* ScSiGeNbO8 (I-4m2, no. 119): r2SCAN average volume per atom 10.8 Å³/atom
* CSi7 (R3): GFN1-xTB (tight binding) average volume per atom 17.3 Å³/atom
* TiPtSi (F222, no. 22): PBE average volume per atom 15.3 Å³/atom
* Nb3CN2 (P-6m2): PBE average volume per atom 11.1 Å³/atom